DFT results

Calculations on Hf₅N₆Zr in P2/m, monoclinic (+3.38% shear strain between [010] and [001]) with PBEsol yield a mean density of states in a window of roughly ±0.4 eV centred on EF of 0.290 states/eV per atom, a ΔE vs. the undeformed cell of 8.627 meV per atom and a shear stress of 7.246 GPa.

With revPBE, we obtain for NiPTi₄ in P4/mcc, tetragonal (+1.5% biaxial strain in the (100) plane) a mean density of states in a window of roughly ±0.4 eV centred on EF of 1.030 states/eV per atom.

With PBE, we obtain for HfNb₂O₉Pb₃ in Cmmm, orthorhombic (on the lattice of Pb3HfTi2O9) a mean density of states in a window of roughly ±0.4 eV centred on EF of 0.280 states/eV per atom.

Calculations on C₆Nb₅ in P6₃/mcm, hexagonal with PBEsol yield a mean density of states in a window of roughly ±0.4 eV centred on EF of 0.344 states/eV per atom.

With PBEsol, we obtain for Ti7NiSi8 in Pm (-1.2% biaxial strain in the (001) plane) a mean density of states in a window of roughly ±0.4 eV centred on EF of 0.557 states/eV per atom, a ΔE vs. the undeformed cell of 3.549 meV per atom and a mean biaxial stress (tension positive) of -3.417 GPa.

With r2SCAN, we obtain for TaWAl10 in P312 (-2.4% uniaxial strain along [11-20]) (remark: doubtful) a mean density of states in a window of roughly ±0.4 eV centred on EF of 0.263 states/eV per atom.

Calculations on CFe₃Ga in Pm3̄m, cubic (spins ferromagnetic) with r2SCAN yield a mean density of states in a window of roughly ±0.4 eV centred on EF of 0.717 states/eV per atom, a spin polarization around the Fermi energy of -30.01 % and a maximum spin magnetic moment on a single atom of 1.951 μB.

Calculations on Bi₂Se in P3̄m1, trigonal (+1.2% uniaxial strain along [11-20]) with PBE+D3(BJ) (remark: doubtful) yield a mean density of states in a window of roughly ±0.4 eV centred on EF of 0.446 states/eV per atom and a ΔE vs. the undeformed cell of 0.638 meV per atom.